Simulation summary

At the HSE06-D3(BJ)//r²SCAN+rVV10 level, the reaction O-H* + O-Hf(NEtMe)3* → (O)2Hf(NEtMe)2* + HNEtMe (later ligand exchange; following O-H* + Hf(NEtMe)4 → O-Hf(NEtMe)3* + HNEtMe; the grafted Hf is bonded to one O of the surface) on Si(100)-(2×1) with one OH and one H per dimer, all OH on the same side of the dimer row (A = 1.18 nm² per surface cell) (remark: r2SCAN+rVV10 missed its lab check on barriers; may be largely strain) shows an activation barrier of 0.21 eV, a reverse barrier (from the adsorbed products) of 1.14 eV and an overall barrier (largest rise from any state to a later one, desorption included) of 0.90 eV. At the r²SCAN+rVV10 level, the reaction Cl* + AlMe2* → AlMe2Cl (ligand's removal by a reducing agent's fragment; following AlMe2Cl → AlMe2* + Cl*; the grafted Al is bonded to three Ir of the surface) on clean Ir(111) (A = 1.02 nm² per surface cell) (remark: not checked against measurements) shows an activation barrier of 0.22 eV, a reverse barrier (from the adsorbed products) of 0.29 eV and an overall barrier (largest rise from any state to a later one, desorption included) of 2.41 eV. According to rev-vdW-DF2//r²SCAN+rVV10, the reaction O-H* + Hf(NO3)4 → O-Hf(NO3)3* + HNO3 on amorphous MoO3 with 4.1 OH/nm² (model of the native oxide on Mo) (A = 1.46 nm² per cell) (remark: r2SCAN+rVV10 missed its lab check on barriers; one patch of a glass that a learned potential made) has an activation barrier (from the adsorbed state) of 0.44 eV and a transition-state energy (relative to the separated reactants) of -0.53 eV. According to RPBE//r²SCAN+rVV10, the reaction O-InMe2* + NH2 → O-InMe(CH2)* + NH3 (hydrogen abstraction by a radical; following O-H* + InMe3 → O-InMe2* + CH4; the grafted In is bonded to one O and one OH of the surface) on α-cristobalite SiO2(101) with 4.9 single silanols per nm² (1.63 nm² cell) (remark: not checked against measurements; depends by tenths of an eV on whether the radical is hydrogen-bonded; depends on whether the radical takes a hydrogen bond) has an activation barrier (from the adsorbed state) of 0.15 eV, a transition-state energy (relative to the separated reactants) of 0.29 eV, a reverse barrier (from the adsorbed products) of 0.48 eV and an overall barrier (largest rise from any state to a later one, desorption included) of 0.29 eV. At the rev-vdW-DF2//r²SCAN+rVV10 level, the reaction SiH4(g) → SiH3* + H* (dissociative adsorption) at the two atoms of one dimer (bare Si and bare Si) on clean Si0.5Ge0.5(001)-(2×1) strained to Si (−2.0%) (A = 2.36 nm² per surface cell) (remark: r2SCAN+rVV10 missed its lab check on barriers; one random arrangement of the alloy) shows an activation barrier (from the adsorbed state) of 0.50 eV, a transition-state energy (relative to the separated reactants) of 0.07 eV, a reverse barrier of 1.97 eV and an overall barrier (largest rise from any state to a later one) of 0.50 eV. According to optB88-vdW//r²SCAN+rVV10, the reaction [CHO2]* + MoCl5 → Cl* + [CHO2]MoCl4* at a full inhibitor layer of HCOOH (bound by HCOOH → CHO2* + ½ H2; 5.6 per nm²) on clean TiN(100) (A = 1.78 nm² per cell) (remark: not checked against measurements; from a constrained structure, not a true saddle; the adsorbed precursor is ionized, so this holds only at about one per cell) has an activation barrier (from the adsorbed state) of 1.10 eV. At the r²SCAN+rVV10 level, the reaction O-[C4H12NSi]* + Hf(OtBu)4 → O-Hf(OtBu)3* + [C4H12NSi]OtBu (Hf(OtBu)4 = tetrakis(tert-butoxo)hafnium) at a full inhibitor layer of bis(dimethylamino)dimethylsilane (bound by SiMe2(NMe2)2 + H* → SiC4H12N* + C2H7N; 1.7 per nm²), less one molecule per cell, on amorphous HfO2 surface with an OH density of 6.7 nm⁻² (A = 1.19 nm² per cell) (remark: not checked against measurements; crowded by its periodic images; from a constrained structure, not a true saddle; one patch of a glass that a learned potential made) shows an activation barrier (from the adsorbed state) of 1.30 eV. According to rev-vdW-DF2//r²SCAN+rVV10, the reaction SiH3* → SiH* + H2(g) (elimination from an adsorbed fragment; the group's H leaves with one of its own H atoms) at the two atoms of one dimer (Ge-SiH3 and Ge-H) on otherwise H-covered Ge(001)-2×1 (2.56 nm² cell) (remark: not checked against measurements) has an activation barrier of 2.04 eV and a reverse barrier (from the adsorbed products) of 0.33 eV. According to r²SCAN+rVV10, the reaction ZnEt2 → ZnEt* + Et* (dissociative adsorption) on clean Ru(0001) (A = 1.01 nm² per surface cell) (remark: this method missed its lab check on barriers; no saddle was found) has an activation barrier (from the start of the path) of 0.00 eV. At the optB88-vdW//r²SCAN+rVV10 level, the reaction Hacac → acac* + H* (by O-H scission, opening one of the surface's Si-N bonds; Hacac = acetylacetone (enol)) on a-Si3N4 surface bearing 4.3 NH2 groups and 4.3 NH groups per nm² (A = 1.16 nm² per cell) (remark: r2SCAN+rVV10 missed its lab check on barriers; its edge-sharing tetrahedra may be unusually reactive; one patch of a glass that a learned potential made; the slab has a lower form) shows an activation barrier (from the adsorbed state) of 0.36 eV and a transition-state energy (relative to the separated reactants) of -0.49 eV. According to RPBE//r²SCAN+rVV10, the reaction SiH2Cl2(g) → SiHCl2* + H* (dissociative adsorption; SiHCl2 goes to the C atom and H to the Si atom) at an atom of a step's edge and the lower terrace's nearest (bare C and bare Si) on stepped 4H-SiC(0001) surface with bilayer steps, H-terminated except at the reaction site (A = 2.62 nm² per surface cell) (remark: r2SCAN+rVV10 missed its lab check on barriers; a barrierless path may exist; a lower path may exist) has an activation barrier (from the adsorbed state) of 0.16 eV, a transition-state energy (relative to the separated reactants) of 0.48 eV, a reverse barrier of 2.64 eV and an overall barrier (largest rise from any state to a later one) of 0.48 eV. According to rev-vdW-DF2//r²SCAN+rVV10, the etch step *AlCl2 + *Cl → AlCl3(g) (the Al is an adatom, and takes Cl from the terrace) on NiAl(110) with 4.3 Cl per nm² on its terrace (0.92 nm² cell) (remark: not checked against measurements) has an activation barrier of 0.26 eV, a reverse barrier (from the adsorbed products) of 0.35 eV and an overall barrier (largest rise from any state to a later one, desorption included) of 1.80 eV.